Ba$_{2}$Fe$_{3}$O$_{8}$ (P$\bar{1}$, no. 2) by r²SCAN+U -> minimum Fe–O interatomic distance 1.78 Å, minimum Ba–O interatomic distance 2.62 Å
NaCN$_{2}$H (Pbcm, no. 57) by DFT (r2SCAN) -> average Bader volume of Na 8.7 Å^3, average Bader volume of C 7.0 Å^3, average Bader volume of N 19.3 Å^3, average Bader volume of H 3.6 Å^3
LaScGe$_{2}$O$_{7}$ (C2, no. 5) by hybrid DFT (HSE06) -> computed E$_{g}$ (direct) 5.77 eV, computed band gap including spin-orbit coupling 5.77 eV
Mg$_{14}$ZrCu (Amm2, no. 38) by DFT (r2SCAN) -> electric field gradient V$_{zz}$ at Zr 3.46 ×10²¹ V/m², EFG asymmetry (Zr) 0.42, magnitude of C$_{Q}$(Zr) 14.7 MHz, highest NQR transition frequency for Zr 4.28 MHz, electric field gradient V$_{zz}$ at Cu -4.49 ×10²¹ V/m², EFG asymmetry (Cu) 0.17
ZrTi5Ga3 (P63/mcm) by DFT (r2SCAN) -> volume 16.8 A^3/atom
Sr3Mn2TaO9 (P-3m1) by r²SCAN+U -> electric field gradient V$_{zz}$ at Mn -3.18 ×10²¹ V/m², EFG asymmetry (Mn) 0.02, magnitude of C$_{Q}$(Mn) 25.3 MHz, highest NQR transition frequency for Mn 7.60 MHz, electric field gradient V$_{zz}$ at Ta -10.9 ×10²¹ V/m², EFG asymmetry (Ta) 0.21
BiMnPaO$_{6}$ (P312, no. 149) by r²SCAN+U -> E$_{hull}$ 195 meV per atom, volumetric mass density 8.22 g/cm^3, ΔE$_{f}$ with SOC -2.335 eV per atom
Nb$_{2}$Co$_{3}$Ir$_{3}$ (Pm, no. 6) by DFT (r2SCAN) -> average partial charge on niobium by Bader partitioning 1.47 e, average partial charge on cobalt by Bader partitioning 0.00 e, average partial charge on iridium by Bader partitioning -0.97 e
Cs4Na3CeF12 (Im-3m) by DFT (r2SCAN) -> total magnetic moment per atom 0.05 μB per atom
Sn$_{5}$O$_{2}$(PO$_{4}$)$_{2}$ (P$\bar{1}$, no. 2) by r²SCAN shifted to the HSE06 gap -> refractive index in the long-wavelength limit 1.98, optical permittivity ε$_{opt}$ 3.92, index of refraction n for 589 nm light 2.06, birefringence in the long-wavelength limit 0.069, Δn at 589 nm 0.090, constringence 17
TaNb2Ge6 (C222) by DFT (r2SCAN) -> minimum Ge–Ge interatomic distance 2.66 Å, minimum Nb–Ge interatomic distance 2.68 Å, minimum Ta–Ge interatomic distance 2.68 Å
CrPt$_{6}$Al (P4/mmm, no. 123) by DFT (r2SCAN) -> density of states at the Fermi level 1.08 per eV per atom